First-principles data

We ran vdW-DF-cx on a sheet of MnCrAl2O4Cl4 [Fmm2] (1 layer) and found that its magnetic moment is 0.58 μB/atom.

We ran r²SCAN+rVV10 on CrTaO4 [I4_1md] and found that its magnetic moment is 0.50 μB/atom.

We ran TPSS on L12 PtNi3 and found that its magnetic moment is 0.61 μB/atom. Experimentally, PtNi3 (Pm-3m) has a saturation moment per atom of 0.415 μB (Cu3Au type, 0 K, ordered state).

We ran DFT (LDA) on CaMn5S6 [C2/m] (remark: not the ground state) and found that its magnetic moment is 1.95 μB/atom.

We ran WC on the (001) surface of TiAu2 [I4/mmm] (12.7 Å film) and found that its magnetic moment is 0.14 μB/atom.

When AuFeSe2 [R3m] is calculated with DFT-PBE, the magnetic moment is 0.95 μB/atom.

We ran DFT-PBE on Fe2PtPdNi8 [Pm] and found that its magnetic moment is 0.95 μB/atom.

When Co [Fm-3m] is calculated with DFT-PBEsol, the magnetic moment is 1.67 μB/atom. Measurements on Co (Fm-3m) find a saturation moment per atom of 1.7 μB (fcc, approximate value).